| crystal | space group | case | theory | remark | result |
|---|---|---|---|---|---|
| aqueous cleavage of the Ti-N bond of Ti(OOH)(OH)2-NHTi(OH)3 (a cluster model of titanium nitride in peroxide) by H2O2 (keeping its O-O bond) | - | 3 additional explicit water molecules, 1 M etchant, pathway in which the metal first binds the incoming group | ωB97M-V/C-PCM//B3LYP-D4 | this method missed its lab check; the vibrations don't confirm a saddle; includes the metal's uptake of water; the metal may hold too few waters; forms with a further bridge, which can be much lower, were left out | free energy of the Ti–N bond-breaking transition state TS4 relative to the isolated reactants at 25 °C -12.4 kJ mol⁻¹ |
| AlRh | Pm-3m, no. 221 | under (110)[001] shear, all other stress components relaxed | r²SCAN | - | frequency of the softest non-translational phonon mode in a small supercell under 14% shear strain (negative values denote imaginary modes) 3.25 THz |
| Ga vacancy with added 3 H near the interface of SiO2 on the polar faces of GaN | - | Ga-face GaN(0001)/SiO2, interface no. 1, 3.3 Å on the GaN side | HSE06 | one site in one model; not checked against measurements | passivation reaction energy Er (products minus reactants) using H2 molecules as the reference, with the Fermi level halfway between the GaN band edges -6.76 eV |
| alpha-Al2O3 | - | V_{O}–La_{Al}, charge +1, spin 1/2, about C1 symmetry, nucleus: La with 10 O at 2.15 to 3.00 Å, part of the defect, 2.99 Å from the atom with the most spin | r²SCAN on HSE06 geometries | - | Voronoi atomic spin population ρ 0.224 electrons |
| HI* → H* + I* on Si-terminated tetragonal MoSi2(112) with 14.5 preadsorbed O atoms per nm² | - | periodic surface cell of 1.24 square nanometres | harmonic transition-state theory on RPBE//rev-vdW-DF2 | the surface itself rearranges; the layer rearranges into a lower form than its reference; the layer has a lower arrangement that the search missed; may include a further rebuilding of the surface | log10 kb (s⁻¹ per site, unit coverages) at 300 °C -9.8 |
| all-amorphous HfO2-on-InGaZn4O7 stack | - | Al on Zn's site with added H (charge +2; 3.6 Å into the amorphous InGaZn4O7 from the interface; nearest its centre are Al at 1.4 Å, H at 1.4 Å and O at 1.7 Å) in a stack | PBEsol on HSE06 geometries | atoms' shifts narrowly missed their lab check; one small model of the interface | change in initial-state Ga 2p binding energy caused by the defect at one atom 3.6 Å from its centre 0.40 eV; change in initial-state O 1s binding energy caused by the defect at one atom 3.7 Å from its centre 0.42 eV; change in initial-state Zn 2p binding energy caused by the defect at one atom 3.9 Å from its centre 0.45 eV; change in initial-state O 1s binding energy caused by the defect at one atom 4.2 Å from its centre 0.60 eV; change in initial-state Zn 2p binding energy caused by the defect at one atom 4.3 Å from its centre 0.31 eV |
| interstitial H near the Al2O3/In0.5Ga0.5As(110) interface | - | 8.0 Å into the In0.5Ga0.5As from interface 2, the lower (110) face of In0.5Ga0.5As against Al2O3, bonded to 1 As at charge +1, bonded to 1 Ga at charge -1 | HSE06 | one site in one model; a metastable level; its depth differs with its charge; this method missed its lab check | Et − Ev (0/-1), In0.5Ga0.5As 0.25 eV; conduction band minimum of In0.5Ga0.5As minus the (0/-1) charge transition level 0.27 eV; 0/-1 trap level above the valence band edge of amorphous Al2O3 3.61 eV; (0/-1) charge transition level below the CBM of amorphous Al2O3 1.83 eV |
| TaN | P-62m, no. 189 | B_{i}, another low-energy configuration, substitutional B on the N sublattice with the ejected N left off-lattice, B with 5 Ta and 1 N neighbors and 0.06 Å from the closest N site of the perfect crystal | r²SCAN | - | q_Bader(B) -1.26 e; Bader atomic volume of boron 10.4 Å3 |